Simulation summary

Formula; Case; Method; Result
gas-phase protolysis Hf(N(CH3)2)3Cp + N2H4 → Hf(N(CH3)2)2(NH2NH)Cp + HN(CH3)2; -; ωB97X-D3(BJ); "length of the reacting Hf–N bond in the first reactant 2.05 Å; Hf-N Mayer BO (reacting bond, reactant 1) 1.04; Hf partial charge in the first reactant (Hirshfeld scheme) 0.63 e; H–N interatomic distance for the bond undergoing reaction in the second reactant 1.02 Å; BO_Mayer(H–N) of the reacting bond in reactant 2 0.99"
the product complex of the gas-phase ligand exchange Hf(N(CH3)2)4 + AlI3 → Hf(N(CH3)2)3I + Al(N(CH3)2)I2; singlet; ωB97X-D3(BJ); "distance between the Hf and N atoms whose bond is broken in the reaction 2.36 Å; Hf–N Mayer BO (bond cleaved in the reaction) 0.49; distance between the Al and I atoms whose bond is broken in the reaction 5.20 Å; Al–I Mayer BO (bond cleaved in the reaction) 0.00; d(Hf–I) for the bond formed by the reaction 2.78 Å; MBO(Hf–I) for the bond formed during the reaction 1.06"
gas-phase ligand exchange between Hf(N(CH3)2)4 and SiCl4 giving Hf(N(CH3)2)3Cl and SiCl3N(CH3)2; -; ωB97X-D3(BJ); "length of the reacting Hf–N bond in the first reactant 2.05 Å; Hf-N Mayer BO (reacting bond, reactant 1) 1.04; Hf partial charge in the first reactant (Hirshfeld scheme) 0.70 e; Si–Cl interatomic distance for the bond undergoing reaction in the second reactant 2.02 Å; BO_Mayer(Si–Cl) of the reacting bond in reactant 2 1.25; silicon partial charge in reactant 2 (Hirshfeld scheme) 0.34 e"
transition state of the gas-phase ligand exchange Hf(N(CH3)2)3Cp + Si2H6 → HfH(N(CH3)2)2Cp + CH3N(CH3)SiH2SiH3; on the singlet potential energy surface; ωB97X-D3(BJ); "r(Hf–N) for the bond being broken 2.14 Å; Hf-N Mayer bond order (breaking bond) 0.71; r(Si–H) for the bond being broken 1.49 Å; Si-H Mayer bond order (breaking bond) 0.77; incipient Hf–H bond distance 2.33 Å; MBO of the forming Hf–H bond 0.17"